DFT results

Mo(110) with adsorbed BHBr$_{2}$ was studied in rev-vdW-DF2 (remark: this method missed its lab check on binding energies; some starts fell apart, so it may be short-lived), where its harmonic free energy of adsorption at 10 Pa and 200 °C equals -1.49 eV, its harmonic free energy of adsorption at 10 Pa and 300 °C equals -1.22 eV and its harmonic free energy of adsorption at 10 Pa and 400 °C equals -0.96 eV. Ir(111) with adsorbed CH$_{2}$CF$_{2}$ was studied in rev-vdW-DF2 (remark: this method missed its lab check on binding energies), where its harmonic free energy of adsorption at 10 Pa and 200 °C equals -0.14 eV, its harmonic free energy of adsorption at 10 Pa and 300 °C equals 0.13 eV and its harmonic free energy of adsorption at 10 Pa and 400 °C equals 0.39 eV. Within r2SCAN+rVV10//rev-vdW-DF2, cyclo[CH$_{2}$CH$_{2}$CH$_{2}$CH$_{2}$CH$_{2}$CH$_{2}$]/MoSi$_{2}$(10-11) (hexagonal, Si termination) (remark: the same calculation in rev-vdW-DF2 missed its lab check on binding energies) is found to have a harmonic free energy of adsorption at 10 Pa and 200 °C of 0.63 eV, a harmonic free energy of adsorption at 10 Pa and 300 °C of 0.85 eV and a harmonic free energy of adsorption at 10 Pa and 400 °C of 1.06 eV. AlH2Cp adsorbed on Al/Ni-terminated NiAl(110) was studied in rev-vdW-DF2 (remark: this method missed its lab check on binding energies; some starts fell apart, so it may be short-lived), where its harmonic free energy of adsorption at 10 Pa and 200 °C equals -0.80 eV, its harmonic free energy of adsorption at 10 Pa and 300 °C equals -0.54 eV and its harmonic free energy of adsorption at 10 Pa and 400 °C equals -0.29 eV. AlH(CH3)Cl adsorbed on Al/Rh-terminated RhAl(110) was studied in optB88-vdW//rev-vdW-DF2 (remark: the same calculation in rev-vdW-DF2 missed its lab check on binding energies), where its harmonic free energy of adsorption at 10 Pa and 200 °C equals -1.25 eV, its harmonic free energy of adsorption at 10 Pa and 300 °C equals -0.99 eV and its harmonic free energy of adsorption at 10 Pa and 400 °C equals -0.73 eV. AlCl2I adsorbed on Al-terminated γ-TiAl(110) was studied in r2SCAN+rVV10//rev-vdW-DF2 (remark: the same calculation in rev-vdW-DF2 missed its lab check on binding energies; some starts fell apart, so it may be short-lived; the slab's lower magnetic state isn't used), where its harmonic free energy of adsorption at 10 Pa and 200 °C equals -0.89 eV, its harmonic free energy of adsorption at 10 Pa and 300 °C equals -0.62 eV and its harmonic free energy of adsorption at 10 Pa and 400 °C equals -0.35 eV. Within RPBE//rev-vdW-DF2, CH$_{2}$CCHCCH on the Al/Ir-terminated (110) surface of IrAl (remark: the same calculation in rev-vdW-DF2 missed its lab check on binding energies) is found to have a harmonic free energy of adsorption at 10 Pa and 200 °C of -0.62 eV, a harmonic free energy of adsorption at 10 Pa and 300 °C of -0.30 eV and a harmonic free energy of adsorption at 10 Pa and 400 °C of 0.03 eV. Within r2SCAN+rVV10//rev-vdW-DF2, surface-bound Al(CH$_{3}$)I$_{2}$ on aluminum-terminated Al$_{3}$Ti(110) (remark: the same calculation in rev-vdW-DF2 missed its lab check on binding energies; some starts fell apart, so it may be short-lived) is found to have a harmonic free energy of adsorption at 10 Pa and 200 °C of -0.73 eV, a harmonic free energy of adsorption at 10 Pa and 300 °C of -0.46 eV and a harmonic free energy of adsorption at 10 Pa and 400 °C of -0.19 eV. Within optB88-vdW//rev-vdW-DF2, cyclic CH(CH$_{2}$CH$_{3}$)CH$_{2}$CH$_{2}$CH$_{2}$CH$_{2}$ adsorbed on the Co(0001) surface (remark: the same calculation in rev-vdW-DF2 missed its lab check on binding energies) is found to have a harmonic free energy of adsorption at 10 Pa and 200 °C of 0.35 eV, a harmonic free energy of adsorption at 10 Pa and 300 °C of 0.61 eV and a harmonic free energy of adsorption at 10 Pa and 400 °C of 0.86 eV. Within optB88-vdW//rev-vdW-DF2, CpH adsorbed on Al-terminated RuAl(100) (remark: the same calculation in rev-vdW-DF2 missed its lab check on binding energies) is found to have a harmonic free energy of adsorption at 10 Pa and 200 °C of -0.22 eV, a harmonic free energy of adsorption at 10 Pa and 300 °C of 0.06 eV and a harmonic free energy of adsorption at 10 Pa and 400 °C of 0.34 eV. TiCpCl3 adsorbed on Si-terminated TiSi(210) (axes b < c < a) was studied in rev-vdW-DF2 (remark: this method missed its lab check on binding energies), where its harmonic free energy of adsorption at 10 Pa and 200 °C equals -0.64 eV, its harmonic free energy of adsorption at 10 Pa and 300 °C equals -0.36 eV and its harmonic free energy of adsorption at 10 Pa and 400 °C equals -0.07 eV. Within rev-vdW-DF2, Pt(111) with adsorbed CH$_{3}$ (remark: this method missed its lab check on binding energies) is found to have a harmonic free energy of adsorption at 10 Pa and 200 °C of -1.08 eV, a harmonic free energy of adsorption at 10 Pa and 300 °C of -0.85 eV and a harmonic free energy of adsorption at 10 Pa and 400 °C of -0.63 eV. Within RPBE//rev-vdW-DF2, RhCp(CO)2 adsorbed on Rh(111) (remark: the same calculation in rev-vdW-DF2 missed its lab check on binding energies) is found to have a harmonic free energy of adsorption at 10 Pa and 200 °C of -0.02 eV, a harmonic free energy of adsorption at 10 Pa and 300 °C of 0.27 eV and a harmonic free energy of adsorption at 10 Pa and 400 °C of 0.55 eV. Within rev-vdW-DF2, surface-bound SiO on silicon-terminated CoSi$_{2}$(111) (remark: this method missed its lab check on binding energies) is found to have a harmonic free energy of adsorption at 10 Pa and 200 °C of -1.19 eV, a harmonic free energy of adsorption at 10 Pa and 300 °C of -0.94 eV and a harmonic free energy of adsorption at 10 Pa and 400 °C of -0.69 eV. SiCl$_{3}$CH$_{2}$CHCH$_{2}$ on the Ni/Si-terminated (111) surface of NiSi was studied in r2SCAN+rVV10//rev-vdW-DF2 (remark: the same calculation in rev-vdW-DF2 missed its lab check on binding energies), where its harmonic free energy of adsorption at 10 Pa and 200 °C equals -0.53 eV, its harmonic free energy of adsorption at 10 Pa and 300 °C equals -0.22 eV and its harmonic free energy of adsorption at 10 Pa and 400 °C equals 0.09 eV. Within r2SCAN+rVV10//rev-vdW-DF2, SiF$_{3}$I on the Co/Si-terminated (100) surface of CoSi (remark: the same calculation in rev-vdW-DF2 missed its lab check on binding energies; the slab's lower magnetic state isn't used) is found to have a harmonic free energy of adsorption at 10 Pa and 200 °C of 0.39 eV, a harmonic free energy of adsorption at 10 Pa and 300 °C of 0.63 eV and a harmonic free energy of adsorption at 10 Pa and 400 °C of 0.87 eV.